| Compound | Case | Theory | Remark | Result |
|---|---|---|---|---|
| the gas-phase reaction SiMe3(tBu) → SiMe3 + tBu | - | a collision-limit estimate on ωB97M-V//PBE0-D3(BJ) | not checked against measurements | log₁₀ of the upper-bound high-pressure-limit rate coefficient in s⁻¹ at 200 °C -18.3; log₁₀ of the upper-bound high-pressure-limit rate coefficient in s⁻¹ at 300 °C -11.5; log₁₀ of the upper-bound high-pressure-limit rate coefficient in s⁻¹ at 400 °C -6.8 |
| gas-phase reaction GaCl2(NCO) → GaCl2 + NCO | - | a collision-limit estimate on PBE0-D3(BJ) | not checked against measurements | log₁₀ of the upper-bound high-pressure-limit rate coefficient in s⁻¹ at 200 °C -24.9; log₁₀ of the upper-bound high-pressure-limit rate coefficient in s⁻¹ at 300 °C -17.3; log₁₀ of the upper-bound high-pressure-limit rate coefficient in s⁻¹ at 400 °C -12.0 |
| gas-phase reaction LaCp2(SiH3) → LaCp2 + SiH3 | - | a collision-limit estimate on ωB97M-V//PBE0-D3(BJ) | not checked against measurements | log₁₀ of the upper-bound high-pressure-limit rate coefficient in s⁻¹ at 200 °C -12.0; log₁₀ of the upper-bound high-pressure-limit rate coefficient in s⁻¹ at 300 °C -6.9; log₁₀ of the upper-bound high-pressure-limit rate coefficient in s⁻¹ at 400 °C -3.4 |
| gas-phase reaction Hf(NMe2)(OH)3 → Hf(NMe2)(OH)2 + OH | - | a collision-limit estimate on ωB97M(2)//PBE0-D3(BJ) | not checked against measurements | log₁₀ of the upper-bound high-pressure-limit rate coefficient in s⁻¹ at 200 °C -42.3; log₁₀ of the upper-bound high-pressure-limit rate coefficient in s⁻¹ at 300 °C -32.1; log₁₀ of the upper-bound high-pressure-limit rate coefficient in s⁻¹ at 400 °C -24.8 |
| the gas-phase reaction Mo(NtBu)2(NH2)2 → Mo(NtBu)2(NH2) + NH2 | - | a collision-limit estimate on CCSD(T)//PBE0-D3(BJ) | not checked against measurements | log₁₀ of the upper-bound high-pressure-limit rate coefficient in s⁻¹ at 200 °C -19.6; log₁₀ of the upper-bound high-pressure-limit rate coefficient in s⁻¹ at 300 °C -13.0; log₁₀ of the upper-bound high-pressure-limit rate coefficient in s⁻¹ at 400 °C -8.3 |
| gas-phase reaction SiMe3(OCH2CF3) → SiMe3 + OCH2CF3 | - | a collision-limit estimate on r²SCAN-D4//PBE0-D3(BJ) | not checked against measurements | log₁₀ of the upper-bound high-pressure-limit rate coefficient in s⁻¹ at 200 °C -31.8; log₁₀ of the upper-bound high-pressure-limit rate coefficient in s⁻¹ at 300 °C -22.7; log₁₀ of the upper-bound high-pressure-limit rate coefficient in s⁻¹ at 400 °C -16.4 |
| gas-phase reaction AlCl2(dmae) → AlCl2 + dmae | dmae: 2-dimethylaminoethoxo | a collision-limit estimate on PBE0-D3(BJ) | not checked against measurements | log₁₀ of the upper-bound high-pressure-limit rate coefficient in s⁻¹ at 200 °C -41.1; log₁₀ of the upper-bound high-pressure-limit rate coefficient in s⁻¹ at 300 °C -30.3; log₁₀ of the upper-bound high-pressure-limit rate coefficient in s⁻¹ at 400 °C -22.7 |
| gas-phase reaction WCl5(NHMe2) → WCl5 + HNMe2 | - | a collision-limit estimate on r²SCAN-D4//PBE0-D3(BJ) | not checked against measurements; spin-orbit coupling is treated only roughly | log₁₀ of the upper-bound high-pressure-limit rate coefficient in s⁻¹ at 200 °C 5.3; log₁₀ of the upper-bound high-pressure-limit rate coefficient in s⁻¹ at 300 °C 7.5; log₁₀ of the upper-bound high-pressure-limit rate coefficient in s⁻¹ at 400 °C 9.1 |
| gas-phase reaction SnHBr3 → SnBr3 + H | - | a collision-limit estimate on ωB97M-V//PBE0-D3(BJ) | not checked against measurements | log₁₀ of the upper-bound high-pressure-limit rate coefficient in s⁻¹ at 200 °C -14.2; log₁₀ of the upper-bound high-pressure-limit rate coefficient in s⁻¹ at 300 °C -8.8; log₁₀ of the upper-bound high-pressure-limit rate coefficient in s⁻¹ at 400 °C -5.0 |
| gas-phase reaction InH2(NEtMe) → InH2 + NEtMe | - | a collision-limit estimate on PBE0-D3(BJ) | not checked against measurements | log₁₀ of the upper-bound high-pressure-limit rate coefficient in s⁻¹ at 200 °C -8.7; log₁₀ of the upper-bound high-pressure-limit rate coefficient in s⁻¹ at 300 °C -3.9; log₁₀ of the upper-bound high-pressure-limit rate coefficient in s⁻¹ at 400 °C -0.6 |
| the gas-phase reaction SeHI → SeH + I | - | a collision-limit estimate on PBE0-D3(BJ) | not checked against measurements; spin-orbit coupling is treated only roughly | log₁₀ of the upper-bound high-pressure-limit rate coefficient in s⁻¹ at 200 °C -4.1; log₁₀ of the upper-bound high-pressure-limit rate coefficient in s⁻¹ at 300 °C -0.7; log₁₀ of the upper-bound high-pressure-limit rate coefficient in s⁻¹ at 400 °C 1.6 |
| gas-phase reaction WOF4(OMe2) → WOF4 + Me2O | - | a collision-limit estimate on ωB97M-V//PBE0-D3(BJ) | not checked against measurements | log₁₀ of the upper-bound high-pressure-limit rate coefficient in s⁻¹ at 200 °C 8.0; log₁₀ of the upper-bound high-pressure-limit rate coefficient in s⁻¹ at 300 °C 9.7; log₁₀ of the upper-bound high-pressure-limit rate coefficient in s⁻¹ at 400 °C 10.9 |
| gas-phase reaction VCl3Br → VCl3 + Br | - | a collision-limit estimate on r²SCAN-D4//PBE0-D3(BJ) | not checked against measurements | log₁₀ of the upper-bound high-pressure-limit rate coefficient in s⁻¹ at 200 °C -13.6; log₁₀ of the upper-bound high-pressure-limit rate coefficient in s⁻¹ at 300 °C -8.4; log₁₀ of the upper-bound high-pressure-limit rate coefficient in s⁻¹ at 400 °C -4.7 |
| the gas-phase reaction ReCp(vtms)(CO)2 → ReCp(CO)2 + SiMe3(vinyl) | vtms: vinyltrimethylsilane | a collision-limit estimate on r²SCAN-D4//PBE0-D3(BJ) | not checked against measurements | log₁₀ of the upper-bound high-pressure-limit rate coefficient in s⁻¹ at 200 °C -4.5; log₁₀ of the upper-bound high-pressure-limit rate coefficient in s⁻¹ at 300 °C -0.1; log₁₀ of the upper-bound high-pressure-limit rate coefficient in s⁻¹ at 400 °C 2.9 |
| gas-phase reaction GeF2Cl2 → GeFCl2 + F | - | a collision-limit estimate on r²SCAN-D4//PBE0-D3(BJ) | not checked against measurements | log₁₀ of the upper-bound high-pressure-limit rate coefficient in s⁻¹ at 200 °C -36.7; log₁₀ of the upper-bound high-pressure-limit rate coefficient in s⁻¹ at 300 °C -27.2; log₁₀ of the upper-bound high-pressure-limit rate coefficient in s⁻¹ at 400 °C -20.6 |
| gas-phase reaction GaBr3(OMe2) → GaBr3 + Me2O | - | a collision-limit estimate on ωB97M-V//PBE0-D3(BJ) | not checked against measurements | log₁₀ of the upper-bound high-pressure-limit rate coefficient in s⁻¹ at 200 °C 7.5; log₁₀ of the upper-bound high-pressure-limit rate coefficient in s⁻¹ at 300 °C 9.3; log₁₀ of the upper-bound high-pressure-limit rate coefficient in s⁻¹ at 400 °C 10.6 |
| the gas-phase reaction AlCp3 → AlCp2 + Cp | - | a collision-limit estimate on PBE0-D3(BJ) | not checked against measurements | log₁₀ of the upper-bound high-pressure-limit rate coefficient in s⁻¹ at 200 °C -9.2; log₁₀ of the upper-bound high-pressure-limit rate coefficient in s⁻¹ at 300 °C -4.2; log₁₀ of the upper-bound high-pressure-limit rate coefficient in s⁻¹ at 400 °C -0.7 |
| gas-phase reaction ScCp2(OSiMe3) → ScCp2 + OSiMe3 | - | a collision-limit estimate on ωB97M(2)//PBE0-D3(BJ) | not checked against measurements | log₁₀ of the upper-bound high-pressure-limit rate coefficient in s⁻¹ at 200 °C -38.6; log₁₀ of the upper-bound high-pressure-limit rate coefficient in s⁻¹ at 300 °C -28.4; log₁₀ of the upper-bound high-pressure-limit rate coefficient in s⁻¹ at 400 °C -21.2 |
| gas-phase reaction [CaBr2]2 → 2 CaBr2 | - | a collision-limit estimate on PBE0-D3(BJ) | not checked against measurements | log₁₀ of the upper-bound high-pressure-limit rate coefficient in s⁻¹ at 200 °C -5.3; log₁₀ of the upper-bound high-pressure-limit rate coefficient in s⁻¹ at 300 °C -1.3; log₁₀ of the upper-bound high-pressure-limit rate coefficient in s⁻¹ at 400 °C 1.4 |
| the gas-phase reaction InCl2(OMe) → InCl2 + OMe | - | a collision-limit estimate on CCSD(T)//PBE0-D3(BJ) | not checked against measurements | log₁₀ of the upper-bound high-pressure-limit rate coefficient in s⁻¹ at 200 °C -13.5; log₁₀ of the upper-bound high-pressure-limit rate coefficient in s⁻¹ at 300 °C -7.9; log₁₀ of the upper-bound high-pressure-limit rate coefficient in s⁻¹ at 400 °C -4.0 |
| gas-phase reaction SiMe3(NiPr2) → SiMe3 + NiPr2 | - | a collision-limit estimate on ωB97M-V//PBE0-D3(BJ) | not checked against measurements | log₁₀ of the upper-bound high-pressure-limit rate coefficient in s⁻¹ at 200 °C -23.0; log₁₀ of the upper-bound high-pressure-limit rate coefficient in s⁻¹ at 300 °C -15.5; log₁₀ of the upper-bound high-pressure-limit rate coefficient in s⁻¹ at 400 °C -10.3 |
| gas-phase reaction SnF4(OH2) → SnF4 + H2O | - | a collision-limit estimate on ωB97M-V//PBE0-D3(BJ) | not checked against measurements | log₁₀ of the upper-bound high-pressure-limit rate coefficient in s⁻¹ at 200 °C 8.7; log₁₀ of the upper-bound high-pressure-limit rate coefficient in s⁻¹ at 300 °C 10.0; log₁₀ of the upper-bound high-pressure-limit rate coefficient in s⁻¹ at 400 °C 10.9 |
| gas-phase reaction ZrF3 → ZrF2 + F | - | a collision-limit estimate on ωB97M-V//PBE0-D3(BJ) | not checked against measurements; a ground state's spin is unsure | log₁₀ of the upper-bound high-pressure-limit rate coefficient in s⁻¹ at 200 °C -57.2; log₁₀ of the upper-bound high-pressure-limit rate coefficient in s⁻¹ at 300 °C -44.3; log₁₀ of the upper-bound high-pressure-limit rate coefficient in s⁻¹ at 400 °C -35.2 |
| gas-phase reaction [Ti(CF3)4]2 → 2 Ti(CF3)4 | - | a collision-limit estimate on PBE0-D3(BJ) | not checked against measurements; the functionals disagree widely; a species has a lower, rearranged form | log₁₀ of the upper-bound high-pressure-limit rate coefficient in s⁻¹ at 200 °C 11.3 |